DFT results

compound, space group, case, method, remark, result
m-ZrO2, -, "Sc atom occupying a Zr lattice site complexed with a vacancy on the O sublattice, charge 0, spin 1/2, on the O site with 3 Zr at a mean 2.09 Å, about C1 symmetry, nucleus: O with 2 Zr at 2.03 to 2.06 Å and 1 Sc at 2.13 Å, 3.62 Å from the atom with the most spin", r²SCAN on HSE06 geometries, -, oxygen-17 quadrupole coupling constant (QCC) 0.85 MHz; ∫(ρ↑ − ρ↓) dV over the atom's Voronoi cell 0.033 electrons
monoclinic HfO2, -, "S atom occupying an O lattice site complexed with a Sn atom occupying a Hf lattice site, charge -1, spin 1/2, on the O site with 3 Hf at a mean 2.08 Å, about C1 symmetry, nucleus: O with 3 Hf at 2.09 to 2.24 Å and 1 Sn at 2.13 Å, 2.13 Å from the atom with the most spin", r²SCAN on HSE06 geometries, this charge is never the stable one, oxygen-17 quadrupole coupling constant (QCC) -2.06 MHz; ∫(ρ↑ − ρ↓) dV over the atom's Voronoi cell 0.066 electrons
θ-Al2O3, -, "Mg atom occupying an Al lattice site complexed with a Mg atom occupying an Al lattice site, charge 0, spin 1, on the Al site with 6 O at a mean 1.93 Å and the Al site with 6 O at a mean 1.93 Å, about Ci symmetry, nucleus: O with 2 Al at 1.71 to 1.73 Å and 1 Mg at 1.96 Å, 2.85 Å from the atom with the most spin, mean of 2 alike", r²SCAN on HSE06 geometries, -, oxygen-17 quadrupole coupling constant (QCC) 2.37 MHz; ∫(ρ↑ − ρ↓) dV over the atom's Voronoi cell 0.050 electrons
HfZrO4, Pc, "Al on Hf's site next to Al on Zr's site, polar orthorhombic phase, Hf and Zr in alternate (001) planes, charge -1, spin 1/2, about C1 symmetry, nucleus: O with 2 Zr at 2.00 to 2.10 Å and 1 Hf at 2.03 Å, 2.83 Å from the atom with the most spin", DD-PBE0 on HSE06 geometries, "this charge is never the stable one; the sign means little, as η is near 1", oxygen-17 quadrupole coupling constant (QCC) -1.12 MHz
rutile SnO2, P42/mnm, "Hg on Sn's site, charge +1, spin 1/2, about C2h symmetry, nucleus: O with 1 Hg at 2.04 Å and 2 Sn at 2.11 Å, 3.01 Å from the atom with the most spin, mean of 2 alike", r²SCAN on HSE06 geometries, -, oxygen-17 quadrupole coupling constant (QCC) -10.5 MHz; ∫(ρ↑ − ρ↓) dV over the atom's Voronoi cell 0.030 electrons
MgO, -, "Na atom occupying a Mg lattice site complexed with a Ti atom occupying a Mg lattice site, charge -1, spin 1, about C2v symmetry, nucleus: O with 5 Mg at 2.07 to 2.13 Å and 1 Ti at 2.17 Å, 2.17 Å from the atom with the most spin, mean of 2 alike", HSE06 hybrid DFT, "the sign means little, as η is near 1", oxygen-17 quadrupole coupling constant (QCC) -0.38 MHz; asymmetry of the EFG tensor 0.96
zircon-type HfSiO4, -, "P atom occupying a Si lattice site complexed with a Ti atom occupying a Hf lattice site, charge -1, spin 1, about Cs symmetry, nucleus: O with 1 Si at 1.61 Å, 1 Hf at 2.13 Å and 1 Ti at 2.22 Å, 2.22 Å from the atom with the most spin", r²SCAN on HSE06 geometries, -, oxygen-17 quadrupole coupling constant (QCC) -2.84 MHz; ∫(ρ↑ − ρ↓) dV over the atom's Voronoi cell 0.030 electrons